Ba7EuIr2O12 [R32], 151Eu Mössbauer spectroscopy
functional: r²SCAN
Eu Mössbauer isomer shift with respect to EuF3: -2.1 mm/s

Eu2CrO3 [Immm], 151Eu Mössbauer spectrum
functional: r²SCAN
Eu Mössbauer isomer shift with respect to EuF3: -9.0 mm/s
Eu Mössbauer quadrupole coupling constant e²qQ: -5.29 mm/s
V_zz(Eu): -4.21 ×10²¹ V/m²
europium electric field gradient (EFG) asymmetry parameter: 0.50